First-principles data

bare Pd(111), surface Pd atom (bonded to 9 Pd, and to Si of the adsorbate; level with the adsorbate-free surface's top heavy atom) beside reacted SiH4 (split into SiH (on Pd) and 3 × H (on Pd)), coverage 0.95 per nm² by r²SCAN ΔSCF on r²SCAN+rVV10 geometries (remark: its lab check passed, but had no case like this; other products may be lower) → Pd 3d5/2 BE (vs. E_F, one-point calibration to experiment) 335.93 eV, XPS chemical shift of Pd 3d5/2 from the substrate component 0.85 eV, Pd 3d5/2 XPS shift due to initial-state effects, measured from the substrate's own peak 0.30 eV, final-state contribution to the Pd 3d5/2 core-level shift relative to the substrate peak 0.55 eV
perovskite BaTiO3 with 6 Ca for Ba and 6 Hf for Ti in 8 formula units, one quasi-random cell, stress-free, space group Cc, pseudocubic axes a ≤ b ≤ c by PBEsol on r²SCAN+rVV10 geometries (remark: not checked against measurements) → average Born effective charge of O along the a axis -2.77 e, ⟨Z*_bb⟩ of O -2.77 e, mean cc component of the Born effective charge tensor of O -2.71 e
ferroelectric Pca2_1 Hf0.5Zr0.5O2(001) film sandwiched between O-terminated IrO2(100) electrodes under short-circuit conditions, 8 cation planes thick, ordered alloy, rutile IrO2 strained to fit the film, abrupt single-domain model, polarization counted from cubic fluorite, with 1 O removed for each outermost cation at its top interface, polarized toward the top interface by HSE06 band edges on the r²SCAN+rVV10 line-up (remark: this method missed its lab check; some inner layers became tetragonal or distorted; an electrode reconstructed) → Schottky barrier for electrons Φ_Bn (P away from the contact) 4.04 eV, Φ_n (P pointing toward the interface) 2.09 eV, hole Schottky barrier height with polarization pointing away from the interface 1.73 eV, depth of the valence-band maximum below the electrode Fermi level (P toward the interface) 3.67 eV
HfZrO4 (P-1), Zn on Hf's site, an ordered alloy by r2SCAN → Zn–O nearest-neighbour bond length for charge 0 1.99 angstrom, magnitude of the Zn displacement from its lattice site for defect charge 0 0.20 angstrom, Zn–O nearest-neighbour bond length for charge -1 1.98 angstrom, magnitude of the Zn displacement from its lattice site for defect charge -1 0.17 angstrom